DFT results

1. Si [I-43m]: SCAN calculated max. energy gap near E_F 1.536 eV, calculated E_gap (HOMO-LUMO) 1.536 eV; vs experiment: Si (phase not stated): band gap 1.1 eV (indirect, bulk)
2. alpha-CuInSe2(110) surface, 6.1 Å thick: SevenNet-0 (machine-learned potential) surface energy 0.28 J/m²
3. Cs2S3 [Cmc21], (100) surface, 7.8 Å film: PBE surface energy 0.14 J/m²
4. Li2SnN2 (lithium tin nitride) [P-3m1, trigonal], (10-11) surface plane, 10.1 Å thick: PBEsol (remark: doubtful: it includes the strain energy of another functional's geometry) surface energy 0.87 J/m²
5. half-Heusler TaRuSb, manganese replacing ruthenium, substitution level 1/8: PBEsol (remark: doubtful: the moment doesn't fit the electron count, so bands are partly filled on this k-mesh) total magnetization of the cell 0.664 μB, maximum atom-resolved spin moment 0.530 μB
6. stishovite (SiO2) [P4_2/mnm, tetragonal], (100) surface plane, 10.6 Å thick: HSE06@PBE valence band maximum below the vacuum level 9.98 eV; vs experiment: SiO2 (amorphous): ionisation energy 9.4 eV
7. ordered Mg0.5Zn0.5Te(11-20) surface [P3m1, trigonal], 6.6 Å thick: r2SCAN nearest-neighbor distance averaged over all atoms 2.641 Å, extent of the slab's atomic coordinates along the surface normal 4.882 Å, closest atom–atom distance 2.571 Å
8. intermetallic Ag2CuSn [Pmm2, orthorhombic]: revPBE (remark: doubtful: it includes the strain energy of another functional's geometry) formation energy per atom 0.05 eV per atom
9. BiSb3Se3Te3, neutral selenium-on-tellurium antisite defect (site 3 of 3) in a sheet, supercell of 20 atoms: PBE (remark: doubtful) electron affinity (EA) 4.67 eV
10. ordered Sn0.25Si0.25Ge0.5 [P-4m2, tetragonal]: PBEsol mean density of states in a window of roughly ±0.4 eV centred on E_F 0.059 states/eV per atom, G_Hill 40.79 GPa, Young's modulus (Voigt–Reuss–Hill average) 101.0 GPa, mixing enthalpy with respect to F-43m SiGe and F-43m SnGe 43.21 meV per atom, ν (Hill average) 0.238, polycrystalline longitudinal elastic wave velocity v_l 4.909 km/s
11. BaAg2TiS4 (barium silver titanium sulfide) [I222, orthorhombic]: PET-OMat-S (machine-learned potential) G_Hill 14.26 GPa, Young's modulus (Voigt–Reuss–Hill average) 37.74 GPa, ν (Hill average) 0.323, polycrystalline longitudinal elastic wave velocity v_l 3.501 km/s, polycrystalline shear wave velocity 1.791 km/s, θ_D from elastic constants 205.1 K
12. Sn2BiSb3Te8 [Cm, monoclinic], 2D form, 1L: rev-vdW-DF2 electron affinity (EA) 4.47 eV
13. epsilon-Au3In: LDA calculated E_g 0.00 eV
14. Zr3TaAl2C2 (zirconium tantalum aluminum carbide) [P3m1, trigonal], oxygen replacing carbon (next to 6 Zr), substitution level 1/8: revTPSS mean density of states in a window of roughly ±0.4 eV centred on E_F 0.357 states/eV per atom
15. VCrP2Se8 [C2, monoclinic], 2D form, 2L: HSE06 (remark: doubtful: this k-mesh is coarse for a metal) valence band maximum below the vacuum level 5.80 eV
16. intermetallic Nb3Co8 [C2/m, monoclinic]: PBEsol mean density of states in a window of roughly ±0.4 eV centred on E_F 1.202 states/eV per atom, spin polarisation in the vicinity of the Fermi level -39.46 %, maximum atom-resolved spin moment 0.882 μB
17. Mo3CrN4 (molybdenum chromium nitride) [P-6m2, hexagonal]: r2SCAN (remark: doubtful) formation energy per atom -0.46 eV per atom
18. Al2BAs3 [P3m1, trigonal]: PBEsol calculated lowest direct band-gap energy E_dir 0.386 eV
19. Ge5Si2C [P3m1]: LDA atomic volume 18.9 Å^3/atom
20. GaScPN [I-4m2, tetragonal]: MACE-MPA-0 (machine-learned potential) highest Γ-point phonon frequency of the simulation cell 484.1 cm^-1
21. intermetallic NbW(010) surface [Cmmm, orthorhombic], 11.2 Å thick: PBE (remark: doubtful: it includes the strain energy of another functional's geometry) surface energy 2.59 J/m²
22. MoAlSi (molybdenum aluminum silicide) [P3_212, trigonal]: PET-MAD-S 1.6 (machine-learned potential) formation energy per atom -0.44 eV per atom
23. Zr2TiSiO8 [I-4m2], Sb substituting for Ti, 1 in 4: SevenNet-l3i5 (machine-learned potential) substitution energy 6.03 eV
24. AgBiPCl [R3m], sheet, 3 layers: PBEsol+D3 cleavage energy 1.44 J/m²